First-principles data

We ran DFT (PBE) on AuScAg₂ [Fm3̄m] and found that its E_f is -0.31 eV atom⁻¹.
When GaAlN₂ [P3m1] is calculated with SevenNet-l3i5+D3(BJ) (machine-learned potential), the E_f is -1.07 eV atom⁻¹.